Compound, Symmetry, Functional, Result
orthorhombic Li2CsCl3, No. 60, r2SCAN+rVV10, elastic stiffness constant C11 46.5 GPa; elastic stiffness constant C12 6.2 GPa; elastic stiffness constant C13 10.2 GPa; elastic stiffness constant C22 35.9 GPa; elastic stiffness constant C23 17.0 GPa; elastic stiffness constant C33 41.7 GPa
monoclinic Ga4Pt3, No. 12, DFT-r2SCAN, elastic stiffness constant C44 36.9 GPa; elastic stiffness constant C55 37.9 GPa; elastic stiffness constant C66 27.0 GPa; elastic stiffness constant C15 -10.2 GPa; elastic stiffness constant C25 -14.5 GPa; elastic stiffness constant C35 22.1 GPa
orthorhombic Ga2ScLa3, No. 72, DFT-r2SCAN, elastic stiffness constant C44 11.3 GPa; elastic stiffness constant C55 19.6 GPa; elastic stiffness constant C66 18.6 GPa
tetragonal Fe4PrB4, No. 86, DFT-r2SCAN, elastic stiffness constant C16 8.7 GPa
orthorhombic Al3Ni2La5, No. 63, DFT-r2SCAN, elastic stiffness constant C44 31.7 GPa; elastic stiffness constant C55 24.7 GPa; elastic stiffness constant C66 8.0 GPa
monoclinic UO2(O2)·4H2O, No. 15, r2SCAN+rVV10, elastic stiffness constant C44 7.2 GPa; elastic stiffness constant C55 23.5 GPa; elastic stiffness constant C66 9.0 GPa; elastic stiffness constant C15 -16.2 GPa; elastic stiffness constant C25 -4.4 GPa; elastic stiffness constant C35 -17.0 GPa
Mn5Cr4O12, P-1, r2SCAN+U, elastic stiffness constant C11 265 GPa; elastic stiffness constant C12 157 GPa; elastic stiffness constant C13 113 GPa; elastic stiffness constant C22 229 GPa; elastic stiffness constant C23 150 GPa; elastic stiffness constant C33 263 GPa
triclinic C26H24CoN2O12, No. 2, r2SCAN+rVV10, elastic stiffness constant C44 20.3 GPa; elastic stiffness constant C55 4.4 GPa; elastic stiffness constant C66 4.7 GPa; elastic stiffness constant C14 0.6 GPa; elastic stiffness constant C15 -2.3 GPa; elastic stiffness constant C16 -0.6 GPa
rhombohedral Sc8CN3, No. 166, DFT-r2SCAN, elastic stiffness constant C11 247 GPa; elastic stiffness constant C12 62.8 GPa; elastic stiffness constant C13 29.8 GPa; elastic stiffness constant C33 193 GPa; elastic stiffness constant C44 34.2 GPa; elastic stiffness constant C14 14.1 GPa
Cu2AgAu2Al2, C2/m, DFT-r2SCAN, elastic stiffness constant C46 15.1 GPa
Mg3PtCu2, P-3m1, DFT-r2SCAN, elastic stiffness constant C11 170 GPa; elastic stiffness constant C12 65.3 GPa; elastic stiffness constant C13 45.6 GPa; elastic stiffness constant C33 189 GPa; elastic stiffness constant C44 32.9 GPa; elastic stiffness constant C14 -28.6 GPa
monoclinic InNi2La4Ge4, No. 12, DFT-r2SCAN, elastic stiffness constant C46 1.8 GPa
triclinic Fe2MgSbO6, No. 1, r2SCAN+U, elastic stiffness constant C44 65.4 GPa; elastic stiffness constant C55 77.6 GPa; elastic stiffness constant C66 82.6 GPa; elastic stiffness constant C14 11.1 GPa; elastic stiffness constant C15 1.6 GPa; elastic stiffness constant C16 0.1 GPa
monoclinic VTa2Mg2O8, No. 15, r2SCAN+U, elastic stiffness constant C11 227 GPa; elastic stiffness constant C12 112 GPa; elastic stiffness constant C13 100 GPa; elastic stiffness constant C22 263 GPa; elastic stiffness constant C23 110 GPa; elastic stiffness constant C33 278 GPa
monoclinic C5H4CoNO3P, No. 14, r2SCAN+rVV10, elastic stiffness constant C46 -8.5 GPa
tetragonal Cr2As, No. 129, DFT-r2SCAN, elastic stiffness constant C11 133 GPa; elastic stiffness constant C12 50.7 GPa; elastic stiffness constant C13 51.3 GPa; elastic stiffness constant C33 185 GPa; elastic stiffness constant C44 44.2 GPa; elastic stiffness constant C66 49.3 GPa
tetragonal Ir2SrBaSi2, No. 99, r2SCAN+rVV10, elastic stiffness constant C11 157 GPa; elastic stiffness constant C12 48.3 GPa; elastic stiffness constant C13 16.2 GPa; elastic stiffness constant C33 26.6 GPa; elastic stiffness constant C44 16.3 GPa; elastic stiffness constant C66 80.6 GPa
tetragonal Au3IrMg4, No. 123, DFT-r2SCAN, elastic stiffness constant C11 143 GPa; elastic stiffness constant C12 89.7 GPa; elastic stiffness constant C13 86.0 GPa; elastic stiffness constant C33 137 GPa; elastic stiffness constant C44 65.8 GPa; elastic stiffness constant C66 69.1 GPa
monoclinic ZrHfCa2O6, No. 14, DFT-r2SCAN, elastic stiffness constant C46 0.4 GPa
monoclinic VAlCa2O5, No. 8, r2SCAN+U, elastic stiffness constant C46 9.1 GPa
hexagonal AlGa3Sr2, No. 187, DFT-r2SCAN, elastic stiffness constant C11 113 GPa; elastic stiffness constant C12 29.3 GPa; elastic stiffness constant C13 17.0 GPa; elastic stiffness constant C33 74.5 GPa; elastic stiffness constant C44 28.6 GPa
tetragonal AgHfSc2N, No. 123, DFT-r2SCAN, elastic stiffness constant C11 231 GPa; elastic stiffness constant C12 68.3 GPa; elastic stiffness constant C13 79.3 GPa; elastic stiffness constant C33 286 GPa; elastic stiffness constant C44 85.0 GPa; elastic stiffness constant C66 77.8 GPa
hexagonal GaNi3B, No. 194, DFT-r2SCAN, elastic stiffness constant C11 257 GPa; elastic stiffness constant C12 168 GPa; elastic stiffness constant C13 167 GPa; elastic stiffness constant C33 317 GPa; elastic stiffness constant C44 112 GPa
V5Ru6Pt, Immm, DFT-r2SCAN, elastic stiffness constant C44 103 GPa; elastic stiffness constant C55 132 GPa; elastic stiffness constant C66 113 GPa